Simulation summary

GdLuCu2Si2 [P-3m1], 1 + 1 superlattice by SOGGA -> DOS near EF (about ±0.4 eV) 0.420 states/eV per atom, spin polarization near EF 5.20 %, largest atomic spin magnetic moment 6.826 μB
Al2PtPdLaAg [P2/m], periodic 1/1 multilayer by hybrid DFT (HSE06) -> DOS near EF (about ±0.4 eV) 0.437 states/eV per atom
CoZnGe [Amm2] by rMS-RPBEl -> DOS near EF (about ±0.4 eV) 0.555 states/eV per atom
Pd4Au [Immm] by DFT (r2SCAN) -> DOS near EF (about ±0.4 eV) 1.452 states/eV per atom
intermetallic Zr4Co3Ga [P4/mmm] by DFT-LDA -> DOS near EF (about ±0.4 eV) 1.028 states/eV per atom, largest atomic spin magnetic moment 0.000 μB
titanium platinum silicide TiPtSi2 [Cmcm] by hybrid DFT (HSE06) -> DOS near EF (about ±0.4 eV) 0.222 states/eV per atom
φ-AgIn2 [I4/mcm] by hybrid DFT (HSE06) -> DOS near EF (about ±0.4 eV) 0.342 states/eV per atom
PtPdFe3 [I4mm] by hybrid DFT (HSE06) -> DOS near EF (about ±0.4 eV) 0.430 states/eV per atom, spin polarization near EF -53.54 %, largest atomic spin magnetic moment 3.328 μB